formula  symmetry  functional  formation energy [eV per atom]
K3SbSe3  P213  r2SCAN+rVV10  -1.13
Bi2Ba3O6  I4/mmm  r2SCAN meta-GGA  -2.18
Bi2S5  Ama2  r2SCAN+rVV10  -0.20
InGa2N3  Imm2  r2SCAN+rVV10  -0.49
W2Si3As3S4  P-6  r2SCAN+D4  -0.50
double perovskite NbYBa2O6  -  r2SCAN meta-GGA  -3.40
NaZnBiSb  I4/mmm  r2SCAN meta-GGA  -0.20
rock-salt YO  -  DFT (PBEsol)  -2.94